| Crystal | Space group | System | Method | Remark | Result |
|---|---|---|---|---|---|
| NbVN2 | P-6 | - | PBEsol | - | volumetric mass density 6.926 g/cm^3; mean nearest-neighbor separation 1.967 Å; a-axis length 5.037 Å; cell length c 5.626 Å; average distance from Nb to its 6 nearest neighbors 2.131 Å |
| Ge2SeTe | P21/m | sheet, 2 layers | rev-vdW-DF2 | doubtful: the cells may differ in a second way, such as a distortion that only some of them made, so their differences needn't come from the stated change | electron affinity 4.04 eV |